Calculated properties

crystal  symmetry  system  functional  remark  result
CdPb2S3  Immm  +1.6% biaxial strain in the (001) plane, other dimensions held  r²SCAN  -  total energy per atom referenced to zero strain 5.460 meV per atom; mean in-plane stress σ∥ (positive = tensile) 2.145 GPa
Sn5Ge4Si  Imm2  +2.25% shear strain between [001] and [100]  HSE  -  total energy per atom referenced to zero strain 2.020 meV per atom; shear stress component 1.008 GPa
MgGa2Se3Te  P1  ε_[010] = -0.75%, uniaxial  SevenNet-0+D3(BJ) (machine-learned potential)  -  total energy per atom referenced to zero strain 0.125 meV per atom; applied uniaxial stress (σ > 0 for tension) -0.203 GPa
BeTe  F-43m  under +2.25% shear between [110] and [001]  r²SCAN  -  total energy per atom referenced to zero strain 1.866 meV per atom; shear stress component 1.169 GPa
SiSSe  Ima2  biaxial ε∥ = -1%, (010) plane  r2SCAN+D3(BJ)  -  total energy per atom referenced to zero strain 0.894 meV per atom; mean in-plane stress σ∥ (positive = tensile) -0.542 GPa
HfSn3O8  P-4m2  -1.5% [001] uniaxial strain, lateral dimensions fixed  GGA-PBEsol  -  total energy per atom referenced to zero strain 2.056 meV per atom; applied uniaxial stress (σ > 0 for tension) -3.192 GPa
KRhSe2  R3m  biaxial ε∥ = -1.5%, (0001) plane  GGA-PBEsol  -  total energy per atom referenced to zero strain 4.163 meV per atom; mean in-plane stress σ∥ (positive = tensile) -2.008 GPa
Sn6SiC  P3m1  biaxial ε∥ = +0.75%, (0001) plane  PET-OMat-S (machine-learned potential)  -  total energy per atom referenced to zero strain 0.775 meV per atom; mean in-plane stress σ∥ (positive = tensile) 0.574 GPa
SnS  Pnma  ε_[001] = +1.2%, uniaxial  CHGNet 0.3.0 (machine-learned potential)  doubtful: it relaxed to a cell whose proportions differ from the given one's by over 8%  total energy per atom referenced to zero strain 0.086 meV per atom; applied uniaxial stress (σ > 0 for tension) 0.098 GPa
BaPdCuGa  R3m  biaxial ε∥ = -3%, (0001) plane  rev-vdW-DF2  doubtful  total energy per atom referenced to zero strain 18.66 meV per atom
LaScPt2Zn  I-4m2  biaxial ε∥ = -3%, (001) plane  PET-OMAD-S (machine-learned potential)  -  total energy per atom referenced to zero strain 17.32 meV per atom; mean in-plane stress σ∥ (positive = tensile) -4.365 GPa
BaPb3O4  I4mm  ε_[100] = -0.75%, uniaxial  r²SCAN  -  total energy per atom referenced to zero strain 0.336 meV per atom; applied uniaxial stress (σ > 0 for tension) -0.664 GPa
Mo2SSeTe2  R3m  -1.2% biaxial strain in the (0001) plane  r2SCAN+rVV10  -  total energy per atom referenced to zero strain 3.962 meV per atom; mean in-plane stress σ∥ (positive = tensile) -2.440 GPa
Zn2Cd3SSe4  Imm2  +1.5% (001) biaxial strain, out-of-plane dimension fixed  r²SCAN  -  total energy per atom referenced to zero strain 4.330 meV per atom; mean in-plane stress σ∥ (positive = tensile) 1.746 GPa
Y4FeRuNi2  I4/mmm  biaxial ε∥ = -2.25%, (110) plane  PET-OMat-S (machine-learned potential)  -  total energy per atom referenced to zero strain 10.11 meV per atom; mean in-plane stress σ∥ (positive = tensile) -3.841 GPa
Ba2SrCl6  P-62m  under +4.5% shear between [1-100] and [0001]  r²SCAN  -  total energy per atom referenced to zero strain 3.618 meV per atom; shear stress component 0.922 GPa
SrHOI  P63mc  biaxial ε∥ = -3%, (0001) plane  r²SCAN  -  total energy per atom referenced to zero strain 10.92 meV per atom; mean in-plane stress σ∥ (positive = tensile) -2.677 GPa
CsNO3  Pmmn  biaxial ε∥ = +1%, (100) plane  SOGGA  -  total energy per atom referenced to zero strain 0.274 meV per atom; mean in-plane stress σ∥ (positive = tensile) 0.467 GPa
Se2S  C2  +2.4% (010) biaxial strain, out-of-plane dimension fixed  rev-vdW-DF2  -  total energy per atom referenced to zero strain 6.519 meV per atom; mean in-plane stress σ∥ (positive = tensile) 1.743 GPa
CsRb2KS2  P-4m2  +3.6% uniaxial strain along [100]  GGA-PBEsol  -  total energy per atom referenced to zero strain 2.642 meV per atom; applied uniaxial stress (σ > 0 for tension) 0.625 GPa
Ga2AlPSb2  P3m1  ε_[1-100] = +1.5%, uniaxial  PET-OMat-S (machine-learned potential)  -  total energy per atom referenced to zero strain 1.494 meV per atom; applied uniaxial stress (σ > 0 for tension) 1.165 GPa
rutile RuO2  -  under +3.38% shear between [100] and [001]  PET-OMat-S (machine-learned potential)  -  total energy per atom referenced to zero strain 4.371 meV per atom; shear stress component 3.887 GPa
NaAgHgGeSSe3  P1  biaxial ε∥ = -2%, (010) plane  GGA-PBEsol  -  total energy per atom referenced to zero strain 1.445 meV per atom; mean in-plane stress σ∥ (positive = tensile) -0.426 GPa
TaPt  Pmma  ε_[001] = +2%, uniaxial  MACE-MPA-0 (machine-learned potential)  -  total energy per atom referenced to zero strain 5.955 meV per atom; applied uniaxial stress (σ > 0 for tension) 5.700 GPa
YPdP  P63/mmc  biaxial ε∥ = +3%, (0001) plane  r2SCAN+rVV10  -  total energy per atom referenced to zero strain 25.47 meV per atom; mean in-plane stress σ∥ (positive = tensile) 7.355 GPa
Pd2In3  P-3m1  ε_[0001] = +1.2%, uniaxial  r2SCAN+SOC  doubtful  total energy per atom referenced to zero strain 1.129 meV per atom
chalcopyrite ZnGeSb2  -  +3% (001) biaxial strain, out-of-plane dimension fixed  r²SCAN  -  total energy per atom referenced to zero strain 17.50 meV per atom; mean in-plane stress σ∥ (positive = tensile) 3.076 GPa
Pt  Fm-3m  +1% biaxial strain in the (110) plane, other dimensions held  PET-OMAD-S (machine-learned potential)  -  total energy per atom referenced to zero strain 4.969 meV per atom; mean in-plane stress σ∥ (positive = tensile) 5.185 GPa
chalcopyrite CuInSe2  -  biaxial ε∥ = +0.8%, (110) plane  r2SCAN+rVV10  -  total energy per atom referenced to zero strain 1.012 meV per atom; mean in-plane stress σ∥ (positive = tensile) 0.832 GPa
ZnBeSe2  I-42d  under +3% shear between [110] and [001]  GGA-PBEsol  -  total energy per atom referenced to zero strain 2.789 meV per atom; shear stress component 1.537 GPa
Fe4HfSi3  P4/mmm  -3% biaxial strain in the (001) plane, other dimensions held  r²SCAN  -  total energy per atom referenced to zero strain 41.17 meV per atom; mean in-plane stress σ∥ (positive = tensile) -20.74 GPa
γ-Sr2GeSe4  -  biaxial ε∥ = -2.25%, (001) plane  PET-OMAD-S (machine-learned potential)  -  total energy per atom referenced to zero strain 4.160 meV per atom; mean in-plane stress σ∥ (positive = tensile) -1.077 GPa